compound  functional  remark  result
a single Mn adatom at a B step (with a triangular microfacet) of Re(0001)  RPBE  the same calculation in r2SCAN+rVV10 missed its lab check on barriers  activation energy for adatom hopping on the upper terrace 0.086 eV; activation energy for adatom hopping along the foot of the step 0.187 eV; step-down diffusion barrier via the hopping mechanism, relative to the upper-edge site 0.357 eV; Ehrlich–Schwoebel barrier for hopping (step-descent saddle energy minus terrace saddle energy) 0.457 eV
single Zn adatom at an A step (with a square microfacet) of Pd(111)  DFT-PBEsol  the same calculation in r2SCAN+rVV10 missed its lab check on barriers  activation energy for adatom hopping on the upper terrace 0.128 eV; activation energy for adatom hopping along the foot of the step 0.468 eV; step-down diffusion barrier via the hopping mechanism, relative to the upper-edge site 0.376 eV; Ehrlich–Schwoebel barrier for hopping (step-descent saddle energy minus terrace saddle energy) 0.285 eV; energy barrier for an adatom at the upper step edge to descend by exchange with a step-edge atom 0.430 eV; Schwoebel barrier for exchange at the step edge (descent saddle less terrace saddle) 0.339 eV
lone Zr adatom on stepped Au(111) at the B step (triangular microfacet)  DFT-PBEsol  the same calculation in r2SCAN+rVV10 missed its lab check on barriers  activation energy for adatom hopping on the upper terrace 0.110 eV
a single Ta adatom at a close-packed step of fcc Co(100)  r2SCAN+rVV10  this method missed its lab check on barriers; the adatom is metastable, as it's lower once it enters or rearranges the surface  activation energy for adatom hopping on the upper terrace 0.564 eV; activation energy for adatom hopping along the foot of the step 0.313 eV; step-down diffusion barrier via the hopping mechanism, relative to the upper-edge site 1.179 eV; Ehrlich–Schwoebel barrier for hopping (step-descent saddle energy minus terrace saddle energy) 0.635 eV; energy barrier for an adatom at the upper step edge to descend by exchange with a step-edge atom 0.499 eV; Schwoebel barrier for exchange at the step edge (descent saddle less terrace saddle) -0.045 eV
lone Ti adatom on stepped Os(0001) at the B step (triangular microfacet)  RPBE  the same calculation in r2SCAN+rVV10 missed its lab check on barriers  activation energy for adatom hopping on the upper terrace 0.397 eV; activation energy for adatom hopping along the foot of the step 0.338 eV; step-down diffusion barrier via the hopping mechanism, relative to the upper-edge site 0.760 eV; Ehrlich–Schwoebel barrier for hopping (step-descent saddle energy minus terrace saddle energy) 0.556 eV; energy barrier for an adatom at the upper step edge to descend by exchange with a step-edge atom 1.270 eV; Schwoebel barrier for exchange at the step edge (descent saddle less terrace saddle) 1.066 eV
single Bi adatom at an A step (with a square microfacet) of Al(111)  RPBE  the same calculation in r2SCAN+rVV10 missed its lab check on barriers  activation energy for adatom hopping on the upper terrace 0.173 eV; activation energy for adatom hopping along the foot of the step 0.325 eV; step-down diffusion barrier via the hopping mechanism, relative to the upper-edge site 0.385 eV; Ehrlich–Schwoebel barrier for hopping (step-descent saddle energy minus terrace saddle energy) 0.175 eV; energy barrier for an adatom at the upper step edge to descend by exchange with a step-edge atom 0.445 eV; Schwoebel barrier for exchange at the step edge (descent saddle less terrace saddle) 0.236 eV
single Sn adatom at a close-packed step on the W(110) surface  DFT-PBEsol  the same calculation in r2SCAN+rVV10 missed its lab check on barriers  activation energy for adatom hopping on the upper terrace 0.464 eV; activation energy for adatom hopping along the foot of the step 0.389 eV; step-down diffusion barrier via the hopping mechanism, relative to the upper-edge site 0.762 eV; Ehrlich–Schwoebel barrier for hopping (step-descent saddle energy minus terrace saddle energy) 0.511 eV
a single Pd adatom at an A step (with a square microfacet) of Ag(111)  r2SCAN+rVV10  this method missed its lab check on barriers  activation energy for adatom hopping on the upper terrace 0.068 eV; activation energy for adatom hopping along the foot of the step 0.453 eV; step-down diffusion barrier via the hopping mechanism, relative to the upper-edge site 0.761 eV; Ehrlich–Schwoebel barrier for hopping (step-descent saddle energy minus terrace saddle energy) 0.679 eV; energy barrier for an adatom at the upper step edge to descend by exchange with a step-edge atom 0.166 eV; Schwoebel barrier for exchange at the step edge (descent saddle less terrace saddle) 0.084 eV
lone Pt adatom on stepped Ir(111) at the B step (triangular microfacet)  r2SCAN+rVV10  this method missed its lab check on barriers; the program warned about an electronic state  activation energy for adatom hopping on the upper terrace 0.315 eV; activation energy for adatom hopping along the foot of the step 0.910 eV; step-down diffusion barrier via the hopping mechanism, relative to the upper-edge site 0.451 eV; Ehrlich–Schwoebel barrier for hopping (step-descent saddle energy minus terrace saddle energy) -0.039 eV; energy barrier for an adatom at the upper step edge to descend by exchange with a step-edge atom 0.996 eV; Schwoebel barrier for exchange at the step edge (descent saddle less terrace saddle) 0.506 eV
single Ti adatom at an A step (with a square microfacet) of Rh(111)  RPBE  the same calculation in r2SCAN+rVV10 missed its lab check on barriers  activation energy for adatom hopping on the upper terrace 0.282 eV; activation energy for adatom hopping along the foot of the step 0.445 eV; step-down diffusion barrier via the hopping mechanism, relative to the upper-edge site 0.692 eV; Ehrlich–Schwoebel barrier for hopping (step-descent saddle energy minus terrace saddle energy) 0.669 eV; energy barrier for an adatom at the upper step edge to descend by exchange with a step-edge atom 0.312 eV; Schwoebel barrier for exchange at the step edge (descent saddle less terrace saddle) 0.289 eV